DFT results

| crystal | space group | system | functional | low-frequency dielectric constant |
|---|---|---|---|---|
| LiAgGa2S4 | I-42m | - | DFT-PBEsol | 8.9 |
| AlRhF6 | R-3 | - | DFT-PBEsol | 5.3 |
| La2YScO6 | R3 | - | r2SCAN+D3(BJ) | 20.2 |
| KCaI2Br | Cmcm | - | DFT-PBEsol | 7.0 |
| Li2Se | Fdd2 | - | DFT-r2SCAN | 10.4 |
| Cs2HOCl | P21/m | - | r2SCAN+D3(BJ)-ATM | 6.9 |
| K2HSCl | P21/m | on the lattice of K2HSBr | DFT-r2SCAN | 6.3 |
| KLuSe2 | P-3m1 | - | r2SCAN+D3(BJ) | 11.1 |